Calculated properties

* alpha-cristobalite SiO2 (101) surface carrying 4.9 × 10¹⁴ single silanols/cm², band of the symmetric C-H stretch of CH3 bonded to O (3 modes per cell) at the reacting site after the step Hf-O-H* + Ti(OMe)4 → Hf-O-Ti(OMe)3* + MeOH (earlier: HfCl4 binds at O-H and loses Cl as HCl, then H2O replaces the grafted group's Cl with OH, releasing HCl (three times)), supercell cross-section 1.6 nm²: rev-vdW-DF2 (remark: such values missed their lab check in r2SCAN+rVV10; the product may have lower forms) intensity-weighted harmonic frequency ΣI_iω_i/ΣI_i 2913 1/cm
* monoclinic hafnia, complex formed by Y replacing Hf and a vacancy on the O sublattice, 3-coordinate O site, mean O–Hf bond length 2.08 Å, spin-only moments 0 μB (charge +1) and 1 μB (charge 0), charge 0 in a higher-lying local minimum: HSE06 (remark: such energies were too low in their lab check) Eem^vert (e⁻ capture, initial q = +1) 0.48 eV, vertical photoionisation energy for electron release from charge state 0 3.09 eV